DFT results

single N atom on free-standing graphene with a 5-7-7-5 (Stone-Wales) defect
functional: RPBE-D3(0) on r²SCAN+rVV10 geometries
remark: r2SCAN+rVV10 missed the one such barrier measured; bonds of the sheet break open; partly strain, at r2SCAN+rVV10's lattice constant
energy of the penetration transition state with respect to the isolated atom: -1.29 eV
ETS for penetration relative to ½ N2: 3.74 eV
saddle-point energy for passage through the sheet, relative to the pristine-sheet adatom: -0.63 eV

O vacancy with added 2 H near the interface of Hf0.5Zr0.5O2/SiO2 on Si(001), 0.1 Å into the amorphous Hf0.5Zr0.5O2 from interface 2, the first interface of SiO2 with Hf0.5Zr0.5O2
functional: TASK
remark: one site in one model; one charge is only metastable; includes a wider rearrangement of the stack; the same calculation in HSE06 missed its lab check
ε(+2/0) − E_VBM, Si: -0.46 eV

amorphous InGaZnO4 surface with 6.9 OH groups per nm², band of the bend of OH bonded to two Zn (one mode per cell) at the reacting site before the step O-HfCl3* + H2O → O-HfCl2(OH)* + HCl (earlier: HfCl4 binds at O-H and loses Cl as HCl), 1.2 nm² cell
functional: GGA-PBEsol
remark: not checked against measurements; one small patch, and a learned potential made the glass; other bonds also changed, which the equation doesn't show
integrated IR absorption intensity per cell, polarised along the surface normal: 8.0 km/mol

GaN (gallium nitride), pair made of a Ga self-interstitial and Ga-site Cd, charge +2, atom: Ga with 4 N at 1.85 to 2.06 Å, 1 Cd at 2.40 Å and 3 Ga at 2.55 to 2.66 Å, part of the defect
functional: r²SCAN
net Bader charge on Ga in the ground state: 1.53 e
change in Ga Bader charge relative to the perfect crystal: -0.08 e